orthorhombic Nd3FeO6 in #36 was studied in r²SCAN+U fit to orders, Monte Carlo, where its T_C (energy-mapping method) equals 12 K.

Within r²SCAN+U, tetragonal LuMoF5 in #83 is found to have a mean atomic volume of 21 A^3/atom.

Within HSE06 hybrid DFT, tetragonal BaPdO2 in #123 is found to have a theoretical density of 7.25 g/cm^3.

CaThNi4 in F-43m was studied in DFT (PBEsol), where its ΔH_f equals -0.3 eV atom⁻¹.

KVN2 in I-42d was studied in r2SCAN meta-GGA, where its mean atomic volume equals 16 A^3/atom.

triclinic K8Cu3O8 in #2 was studied in r2SCAN meta-GGA, where its theoretical density equals 3.35 g/cm^3, its decomposition energy (negative if stable) equals 23 meV per atom and its E_coh per atom equals 3.35 eV atom⁻¹.

As measured, VCl2 (CdI2 type, P-3m1) has a Curie-Weiss temperature of -437 K (from high-temperature susceptibility, magnetic susceptibility). orthorhombic VCl2 in #51 was studied in r²SCAN linear response, where its magnon bandwidth from linear-response theory equals 118 meV, its θ_CW (linear response) equals -467 K and its magnon velocity v_m calculated by the linear-response method equals 44.5 km/s.

Within r2SCAN meta-GGA, TaB4 in C2/m (no spin) is found to have a ΔH_f of -0.3 eV atom⁻¹.

Within r²SCAN+rVV10, tetragonal FeCoIr2 in #123 is found to have a theoretical density of 16.05 g/cm^3, a decomposition energy (negative if stable) of 63 meV per atom, an E_coh per atom of 6.32 eV atom⁻¹ and a density of states at the Fermi level of 0.64 per eV per atom.

Measurements on Y2Ni17 (P63/mmc) find a saturation moment per atom of 0.242 μB (magnetic measurement). Within r2SCAN meta-GGA, rhombohedral Y2Ni17 in #166 is found to have a site magnetic moment (max.) of 0.64 Bohr magnetons, a μ_0M of 0.45 T, an absolute DOS spin polarization at E_F of 71 % and a magnetic energy difference ΔE = E_other − E_FM (lowest-energy other order) of 35 meV per magnetic atom.

Within r²SCAN+U, hexagonal SrFe2O4 in #182 is found to have a net magnetization of 0.0 μB/atom.

Within r²SCAN+rVV10, hexagonal SrHgSi in #194 is found to have a ΔH_f of -0.5 eV atom⁻¹.

Experiment gives CoO2H (heterogenite, R-3m) a density of 4.931 g/cm³ (calculated from X-ray cell). Within DFT (PBE), CoO2H in Pnnm is found to have a theoretical density of 5.46 g/cm^3, a decomposition energy (negative if stable) of 29 meV per atom and an E_coh per atom of 4.40 eV atom⁻¹.

monoclinic Li2CrVO4 in #12 (start: r²SCAN) was studied in spin-polarised G0W0@r²SCAN, where its G0W0 quasiparticle energy of the lowest unoccupied d level measured from E_C (r2SCAN start) equals 0.00 eV.

Within HSE06 hybrid DFT, hexagonal CsYSe2 in #194 is found to have a calculated bandgap energy of 2.7 eV.

monoclinic Cs2FeCrS4 in #5 was studied in r²SCAN+rVV10 (remark: the magnetic order is undecided), where its site magnetic moment (max.) equals 3.20 Bohr magnetons and its μ_0M equals 0.00 T.

Measurements on BaAl2O4 (P63) find a band gap of 5.8 eV (approximate). Within DD-r²SCANH with spin-orbit coupling, orthorhombic BaAl2O4 in #44 is found to have a calculated bandgap energy of 7.6 eV.

Within HSEsol, NaAlS2 in I-42d is found to have a calculated minimum direct band gap of 4.72 eV and a theoretical density of 2.14 g/cm^3.

orthorhombic Mn2Fe8Co7B2 in #65 was studied in DFT (PBE), where its ΔH_f equals -0.1 eV atom⁻¹.

Within r2SCAN meta-GGA, monoclinic Mn3FeBeB3 in #6 is found to have a theoretical density of 6.36 g/cm^3, a decomposition energy (negative if stable) of 56 meV per atom, an E_coh per atom of 4.93 eV atom⁻¹ and a density of states at the Fermi level of 0.22 per eV per atom.

cubic BiPa4Te3 in #229 was studied in r2SCAN meta-GGA, where its ΔH_f equals -0.7 eV atom⁻¹.

Within r2SCAN meta-GGA, tetragonal TiFe2Co4Al in #123 is found to have a ΔH_f of -0.4 eV atom⁻¹.

Within r²SCAN+rVV10, SnB2O3F2 in P31m is found to have a calculated minimum direct band gap of 5.19 eV.

orthorhombic MnB2O4 in #20 was studied in r²SCAN+U, where its ΔH_f equals -2.4 eV atom⁻¹.